Simulation summary

compound  system  functional  a-axis lattice constant [Å]  b [Å]  average nearest-neighbor distance [Å]  thickness excluding van der Waals radii [Å]
ordered GeS1.5Se0.5  2D form  r2SCAN  3.465  5.993  2.427  2.900